reaction Ru(dmbd)(CO)3* + O* → Ru(dmbd)(CO)2* + CO2* on Ru(10-15), dmbd: 2,3-dimethylbutadiene / r²SCAN+rVV10//rev-vdW-DF2 (remark: the same calculation in rev-vdW-DF2 missed its lab check; the barrier may be far too high, as the path may not begin at the reactant's lowest pose; only an estimate, as no saddle converged) / activation energy relative to the separately adsorbed reactants: 1.55 eV
reaction W(CH$_3$)$_6$* + H* → W(CH$_3$)$_5$* + CH$_4$* on Si-terminated tetragonal WSi$_2$(112) precovered with 7.2 H per nm², lateral cell area: 1.24 nm² / RPBE//rev-vdW-DF2 (remark: the layer rearranges into a higher form than its reference, and a lower one may exist) / activation energy relative to the separately adsorbed reactants: 0.66 eV
the reaction TiCl4* + H* → TiCl3* + HCl* on Al-terminated γ-TiAl(110) precovered with 8.8 H per nm², 1.37 nm² cell / rev-vdW-DF2 (remark: this method missed its lab check on clean surfaces' barriers; the barrier may be too high, as the path starts above the reactants' lowest state; the layer rearranges into a higher form than its reference, and a lower one may exist; only an estimate, as no saddle converged) / activation energy relative to the separately adsorbed reactants: 2.56 eV / E$_{TS}$(covered) − E$_{TS}$(clean), both relative to the gas phase: 0.71 eV
reaction Ni(CH2CHCH2)(Cp)* + H* → Ni(Cp)* + CH3CHCH2* on Ni-terminated δ-Ni2Si(100) (axes b < a < c) precovered with 7.6 H per nm², lateral cell area: 1.05 nm² / rev-vdW-DF2 (remark: this method missed its lab check on clean surfaces' barriers; the layer rearranges into a higher form than its reference, and a lower one may exist; an adsorbate's ring lies on the surface, and has nearly left its metal; the barrier may be too low, as DFT didn't follow the whole path; DFT didn't follow the whole path) / activation energy relative to the separately adsorbed reactants: 0.75 eV
Si$_3$H$_8$* + Cl* → SiH$_3$SiH$_2$SiH$_2$* + HCl* step on Si-terminated TaSi$_2$(10$\bar{1}$2) bearing a Cl precoverage of 7.9 atoms per nm², lateral cell area: 1.53 nm² / RPBE//rev-vdW-DF2 (remark: the surface itself rearranges; the layer rearranges into a lower form than its reference; an adsorbed state may be short-lived; it may split as it lands; the layer has a lower arrangement that the search missed; the barrier may be too high, as the path starts above the reactants' lowest state; the layer rearranges into a higher form than its reference, and a lower one may exist; may include a further rebuilding of the surface) / activation energy relative to the separately adsorbed reactants: 2.75 eV
surface reaction Ni(tmeda)Cl$_2$(a) + Al(CH$_3$)$_2$(a) → Ni(tmeda)Cl(a) + Al(CH$_3$)$_2$Cl(a) on a slab of Al-terminated Ni$_2$Al$_3$(10$\bar{1}$1), tmeda: tetramethylethylenediamine / r²SCAN+rVV10//rev-vdW-DF2 (remark: the same calculation in rev-vdW-DF2 missed its lab check; a lower path, on which other bonds change too, may exist; a much lower path may exist) / activation energy relative to the separately adsorbed reactants: 1.49 eV
the reaction CH3NC(CH3)NCH* + O* → CH3NC(CH3)NC* + OH* on Co(0001) / RPBE//rev-vdW-DF2 / activation energy relative to the separately adsorbed reactants: 1.32 eV
reaction Mo(PhEt)2* + O* → Mo(cyclo[C(CHCH3)CHCHCHCHCH])(PhEt)* + OH* on Mo(321) precovered with 7.8 O per nm², 1.67 nm² cell, PhEt: ethylbenzene / RPBE//rev-vdW-DF2 (remark: a pose with a barely broken bond is lower; an adsorbate's ring lies on the surface, and has nearly left its metal; an adsorbed state may be short-lived; the layer rearranges into a higher form than its reference, and a lower one may exist; the barrier may be far too high, as the path may not begin at the reactant's lowest pose; only an estimate, as no saddle converged) / activation energy relative to the separately adsorbed reactants: 2.04 eV